Formula  Space group  Case  Functional  Remark  Surface energy [J/m²]
Sc2PAs  P63/mmc  (11-20) surface, 5.6 Å film  MACE-MPA-0 (machine-learned potential)  -  1.3
Co4AgSe8  F-43m  (001) facet, 5.0 Å slab  PBEsol  -  0.4
SrCd2Ge2  I4/mmm  (100) facet, 6.7 Å slab  rev-vdW-DF2  doubtful: it includes the strain energy of another functional's geometry  0.8
Si3C2Ge  Cm  (010) facet, 9.3 Å slab  PBEsol  -  1.3
FeRhCo2  I-4m2  (100) facet, 5.4 Å slab  PBEsol  -  2.7
SrYAgSTe2  Cmcm  (010) facet, 7.1 Å slab  PBEsol  -  0.6
AuCu2Zn  Pmmm  (110) facet, 17.4 Å slab  PET-OMat-S (machine-learned potential)  -  1.0
BaMgY2O5  Immm  (100) surface, 3.8 Å film  PBEsol  -  1.1
Au5Cu  Amm2  (010) surface, 8.5 Å film  BEEF-vdW  doubtful: it includes the strain energy of another functional's geometry  0.9
Ni2Zr3Ge4  C2/m  (010) surface, 4.0 Å film  PBEsol  -  1.6
Ta2VMo3  P4/mmm  (101) facet, 9.0 Å slab  HISS+SOC  doubtful: it includes the strain energy of another functional's geometry  3.4
Co3PdNi2  P-6m2  (11-20) facet, 5.1 Å slab  vdW-DF2  doubtful: it includes the strain energy of another functional's geometry  1.4
Hf2Pt2GaBi  I-42d  (110) facet, 8.9 Å slab  MS1  doubtful: it includes the strain energy of another functional's geometry  1.7
InGeI3  Cmcm  (110) surface, 16.5 Å film  PBEsol  -  0.2
La2Rh2In3  C2/m  (100) facet, 4.7 Å slab  HSE06  doubtful: it includes the strain energy of another functional's geometry  0.8
Ca4Ir  I4_1/amd  (001) facet, 6.1 Å slab  r2SCAN  -  0.5